DFT results

Compound, Case, Method, Remark, Result
"pyridine adsorbed on GaN(10-10), with one F on each top Ga and one H on each top N", "molecular adsorbate, areal density 1.01 nm⁻²", r2SCAN+rVV10, -, E_def(surface) 0.15 eV; E(adsorbate in adsorbed geometry) − E(relaxed free adsorbate) 0.01 eV; interaction energy of the deformed adsorbate and surface -0.92 eV; E_c^nl contribution to E_ads -0.26 eV
β-gallia, "defect pair of the H interstitial and a Ga-site vacancy, Ga sublattice position coordinated by 4 O atoms, mean separation 1.84 Å, total spin magnetization 1 μB (charge state -1), 0 μB (charge state -2), metastable state of the -2 defect", HSE06, "the host also self-traps holes; from an extrapolated curve; such barriers missed their lab check, and real ones can be far lower", "classical thermal barrier for hole capture from the 1D configuration-coordinate model, starting charge state -2 0.24 eV"
melt-quenched amorphous InGaZnO₄ (quench rate 270 K/ps), O atom (of those within 4 Å) whose 1s level changes most at an O vacancy (charge +2), r2SCAN, such values missed their lab check; a learned potential made the glass; some sites aren't minima in HSE06; some sites include a lasting rearrangement of the glass, "mean absolute nuclear quadrupole coupling constant C_Q of oxygen-17 across 34 sites 3.99 MHz; unsigned ¹⁷O QCC (C_Q), min. over 34 sites 0.88 MHz; largest absolute ¹⁷O quadrupole coupling constant C_Q among 34 sites 7.14 MHz; standard deviation (1σ) of the magnitude of the ¹⁷O quadrupolar coupling constant C_Q over 34 sites 1.76 MHz"
amorphous HfO2 with 6.7 OH per nm², "N atom (bonded to 2 C and Ta, and to Hf of the surface) of intact adsorbed Ta(NMe2)5, coverage 0.84 per nm²", r2SCAN on r2SCAN+rVV10 geometries, "one small patch, and a learned potential made the glass; a bond of the surface opens", "initial-state Bader charge of N (no core hole) -1.27 e; N Bader charge (core-hole state, incl. hole charge) -1.19 e; gain in QTAIM electron population of the adsorbate due to the core hole (exaggerates the charge transfer) 0.16"
amorphous SiO2 with 1.4 free OH per nm², "etch step (*O)2Si(OH)2 + H2O(g) + H2O(g) → (*O)Si(OH)3 + *OH + H2O(g) (H2O breaking the Si-O back bond, with a second H2O as the proton's relay; once the site has reacted with 1 H2O), at the Si that starts bonded to O at 1.61, O at 1.62, O at 1.63 and O at 1.63 Å, whose 1.63 Å bond breaks, 1.45 nm² cell", r2SCAN+rVV10, "this method missed its lab check on barriers; one patch of a glass that a learned potential made; one site of one small amorphous model; the barrier may be largely the molecule's release from another site; the surface is metastable, as it has a lower form", reaction barrier measured from the adsorbed initial state 0.96 eV; E_TS (relative to separated reactants) -0.45 eV; reverse activation energy relative to the adsorbed products 0.26 eV
"Si(100)-(2×1), with one Cl on each dimer atom", "C atom (in C4H12O4Ti; bonded to 3 H and O; one of 4 alike) of reacted Ti(OMe)4 (turned into C4H12ClO4Ti (with Cl from the slab, on Si)), coverage 0.85 per nm²", r2SCAN on r2SCAN+rVV10 geometries, other products may be lower, "initial-state Bader charge of C (no core hole) 0.48 e; C Bader charge (core-hole state, incl. hole charge) -0.54 e; gain in QTAIM electron population of the adsorbate due to the core hole (exaggerates the charge transfer) 0.14; spread of the C 1s initial-state shifts across like atoms (highest minus lowest) 0.36 eV"
formation of AlCl₂* and Cl* from AlCl₃* on the Al/Rh-terminated RhAl(110) slab with Al preadsorbed at an areal density of 15.8 nm⁻², 1.01 nm² of surface per periodic cell, harmonic transition-state theory on r2SCAN+rVV10//rev-vdW-DF2, "the same calculation in rev-vdW-DF2 missed its lab check on clean surfaces' barriers; the surface itself rearranges; may be too fast, as any rise to the separated fragments isn't counted", log10 of the forward rate constant in s⁻¹ at 200 °C 11.0; log10 of the forward rate constant in s⁻¹ at 300 °C 11.3; log10 of the forward rate constant in s⁻¹ at 400 °C 11.5; log10 of the probability of reaction per surface impingement from the gas at 300 °C 0.0
"P-segregated Ru(0001)/TaN(0001) coincidence interface, with TaN in the WC prototype and N-terminated", "Γ = 1/1.01 atoms/nm², 16:13 interface supercell, twisted by 13.9°, TaN lattice strained 2.2% and 2.2%", r2SCAN, "not checked against measurements; an idealized interface, with no sites tried inside the TaN; the fracture surfaces are metastable", "ΔE_seg^s, bulk Ru substitutional site → TaN fracture surface (negative if segregation is favored) -1.52 eV"